Computed values

Task: estimate the DFT-PBEsol result for a single Ru adatom on one layer of pseudomorphic Ni on Cu(111) (remark: the added element's arrangement is assumed).
Answer: d_min(adatom–Ni) at the saddle point of the lowest-energy hopping path 2.24 angstrom, transition-state height above the clean surface's topmost atom, for the lowest-barrier hop 1.63 angstrom, Bader charge at the saddle point of the lowest-barrier hop 0.07 e and absolute Hirshfeld spin moment of the adatom at the saddle point of the easiest hop 2.27 Bohr magnetons

Q: What does DFT-PBEsol give for one Ru ad-atom on Ru(0001) covered by 1.0 ML of pseudomorphic Ni (remark: the adatom is metastable, as it's lower once it enters or rearranges the surface; it's partly embedded in the top layer; the added element's arrangement is assumed)?
A: The distance to the closest Ni atom at the energetically most favorable site is 2.23 angstrom, the vertical distance above the outermost atom of the clean surface, at the minimum-energy site is 0.36 angstrom, the Bader charge at the most stable site is -0.03 e and the abs(μ_spin) on the adatom (Hirshfeld, lowest site) is 0.43 Bohr magnetons.

Task: estimate the RPBE result for a single Pd adatom on Ni(111).
Answer: d_min(adatom–Ni) at the saddle point of the lowest-energy hopping path 2.43 angstrom, transition-state height above the clean surface's topmost atom, for the lowest-barrier hop 1.99 angstrom, Bader charge at the saddle point of the lowest-barrier hop -0.14 e and absolute Hirshfeld spin moment of the adatom at the saddle point of the easiest hop 0.21 Bohr magnetons

Q: What does r2SCAN+rVV10 give for a single Mo adatom on uncoated NiAl(110) (remark: functionals disagree on its spin)?
A: The d_min(adatom–Ni) at the saddle point of the lowest-energy hopping path is 2.40 angstrom, the transition-state height above the clean surface's topmost atom, for the lowest-barrier hop is 1.98 angstrom, the Bader charge at the saddle point of the lowest-barrier hop is 0.09 e and the absolute Hirshfeld spin moment of the adatom at the saddle point of the easiest hop is 4.03 Bohr magnetons.